DFT results

Crystal & System & Method & Average Te–O distance to the oxo ligands [Å] & Mean Te–O(hydroxido) bond length [Å] & Average number of hydrogen bonds donated to outer-sphere water molecules & Average number of solute–outer water hydrogen bonds with the solute as acceptor \\
\hline
aqueous species TeO₂(OH)₂²⁻ & sawhorse geometry, spin singlet & B3LYP-D4/C-PCM with 12 explicit outer waters & 1.901 & 2.176 & 2 & 8.5 \\